First-principles data

formula	symmetry	case	theory	remark	emission bandwidth at 300 K for hole capture by a center of charge -2 [eV]
Ba3W2O9	R-3c	interstitial O	r²SCAN with HSE06 band edges	further charges may be stable	0.72